{"compound": "CoPtNi3Al3", "space_group": "Amm2, no. 38", "method": "BEEF-vdW", "remark": "doubtful: it includes the strain energy of another functional's geometry", "formation energy [eV per atom]": -0.50}
{"compound": "NbCo3Ti2", "space_group": "P4/mmm", "method": "MS2", "remark": "doubtful: it includes the strain energy of another functional's geometry", "formation energy [eV per atom]": -0.30}
{"compound": "cesium tetrafluoroargentate(III) (CsAgF4)", "space_group": "P4/mmm, no. 123", "method": "r²SCAN", "formation energy [eV per atom]": -1.90}
{"compound": "CsNa2BiSe4", "space_group": "I-42m, no. 121", "method": "vdW-DF-cx", "formation energy [eV per atom]": -0.76}
{"compound": "SrSnSe2", "space_group": "Pmc2_1, no. 26", "method": "WC", "formation energy [eV per atom]": -1.26}
{"compound": "Sc5Zn4Al", "space_group": "P4/mmm, no. 123", "method": "OFR2", "formation energy [eV per atom]": -0.41}
{"compound": "BaMgAg2Al", "space_group": "F222, no. 22", "system": "ordered variant in F222", "method": "r²SCAN", "formation energy [eV per atom]": -0.21}
{"compound": "K2AcBiS4", "space_group": "P2/m", "method": "PET-MAD-S 1.6 (machine-learned potential)", "formation energy [eV per atom]": -1.54}
{"compound": "InBiSe2", "space_group": "C2/m, no. 12", "method": "RPA@r2SCAN", "formation energy [eV per atom]": -0.44}
{"compound": "CaMgAuSi2", "space_group": "I-4m2, no. 119", "method": "AM05", "formation energy [eV per atom]": -0.50}
{"compound": "LaO2", "space_group": "P4_2/mnm, no. 136", "method": "PBEsol", "remark": "doubtful: a missing or small moment may come from starting with too little spin, or none", "formation energy [eV per atom]": -2.59}
{"compound": "Cu2Sb2O2SSe", "space_group": "P4mm, no. 99", "method": "r2SCAN+D4", "remark": "doubtful: it includes the strain energy of another functional's geometry", "formation energy [eV per atom]": -0.71}
{"compound": "SrCoHgGa2", "space_group": "P4/mmm, no. 123", "method": "r²SCAN", "formation energy [eV per atom]": -0.26}
{"compound": "Sn2ZnO2Cl2", "space_group": "C2/m", "method": "RPA@r2SCAN", "formation energy [eV per atom]": -1.41}
{"compound": "In3NSb2", "space_group": "Cm, no. 8", "method": "PBEsol", "formation energy [eV per atom]": 0.20}
{"compound": "CoRhAl", "space_group": "F-43m, no. 216", "method": "LDA", "remark": "doubtful: it includes the strain energy of another functional's geometry", "formation energy [eV per atom]": -0.01}
{"compound": "WHfO4", "space_group": "P2_13, no. 198", "method": "r2SCAN+rVV10", "remark": "doubtful: it includes the strain energy of another functional's geometry", "formation energy [eV per atom]": -2.38}
{"compound": "HfZr2S6", "space_group": "P-31m, no. 162", "method": "MACE-MPA-0+D3(BJ) (machine-learned potential)", "formation energy [eV per atom]": -1.66}
{"compound": "PdPtSe4", "space_group": "Pca2_1, no. 29", "method": "revTPSS", "remark": "doubtful: it includes the strain energy of another functional's geometry", "formation energy [eV per atom]": -0.16}
{"compound": "YRh2InGe", "space_group": "P4/nmm, no. 129", "method": "r²SCAN", "formation energy [eV per atom]": -0.84}
{"compound": "NbS2", "space_group": "Pa-3", "method": "HSE06+D3(BJ)", "formation energy [eV per atom]": -0.81, "expt.": "NbS2 (phase not stated): formation enthalpy -356 kJ/mol (298.15 K)"}
{"compound": "WMo2SiN2", "space_group": "P4mm", "method": "LDA", "remark": "doubtful: it includes the strain energy of another functional's geometry", "formation energy [eV per atom]": -0.53}
{"compound": "Ba2CoAgN2", "space_group": "Pmmm, no. 47", "method": "AM05", "remark": "doubtful: it includes the strain energy of another functional's geometry", "formation energy [eV per atom]": -0.37}
{"compound": "ZrTi5Ga2O2", "space_group": "Amm2, no. 38", "method": "r²SCAN", "formation energy [eV per atom]": -1.46}
{"compound": "LaY4In5", "space_group": "P4/mmm, no. 123", "method": "r²SCAN", "formation energy [eV per atom]": -0.63}
{"compound": "Co2Cu2Ni3", "space_group": "R3m, no. 160", "method": "PBEsol", "formation energy [eV per atom]": 0.03}
{"compound": "MgCd3Hg2Te6", "space_group": "C2, no. 5", "method": "PBEsol", "formation energy [eV per atom]": -0.36}
{"compound": "CrIr2", "space_group": "Cm, no. 8", "method": "HSE06", "formation energy [eV per atom]": 0.24}
{"compound": "Fe3CoNi12", "space_group": "P4/mmm, no. 123", "method": "SevenNet-0 (machine-learned potential)", "formation energy [eV per atom]": -0.02}
{"compound": "C12H4F4At2O2", "space_group": "P-1, no. 2", "method": "rVV10", "formation energy [eV per atom]": -0.41}
{"compound": "TiTaIrCo5", "space_group": "Pmm2, no. 25", "method": "OFR2", "remark": "doubtful: it includes the strain energy of another functional's geometry", "formation energy [eV per atom]": -0.33}
{"compound": "Rb2Pb3Te5", "space_group": "C2/m, no. 12", "method": "PBEsol", "formation energy [eV per atom]": -0.46}